* rhombohedral Cd7S5Te2 [R3m]: PET-MAD-S 1.6 (machine-learned potential) shear modulus (VRH average) 15.77 GPa, E_VRH 42.96 GPa, elastic stiffness constant C11 78.20 GPa, elastic stiffness constant C12 41.41 GPa, elastic stiffness constant C13 36.22 GPa, elastic stiffness constant C33 84.44 GPa
* tetragonal Al2Co3Ti [P4/mmm]: PET-OMat-S (machine-learned potential) shear modulus (VRH average) 74.24 GPa, E_VRH 194.3 GPa, elastic stiffness constant C11 218.1 GPa, elastic stiffness constant C12 148.8 GPa, elastic stiffness constant C13 136.5 GPa, elastic stiffness constant C33 241.7 GPa
* rhombohedral Pb2AsI [R3m]: MACE-MPA-0 (machine-learned potential) shear modulus (VRH average) 10.48 GPa, E_VRH 27.98 GPa, elastic stiffness constant C11 41.75 GPa, elastic stiffness constant C12 20.93 GPa, elastic stiffness constant C13 20.02 GPa, elastic stiffness constant C33 49.30 GPa
* monoclinic TaCa4SbN6 [C2]: PET-OMat-S+D3(BJ) (machine-learned potential) shear modulus (VRH average) 47.03 GPa, E_VRH 124.0 GPa, highest Γ-point phonon frequency of the simulation cell 751.4 1/cm, ΔH_mix relative to Ca2TaN3 (C2/c) and Ca2SbN3 (C2/c) 29.46 meV/atom, Poisson's ratio from the Hill-averaged bulk and shear moduli 0.319, v_L (polycrystal) 6.033 km/s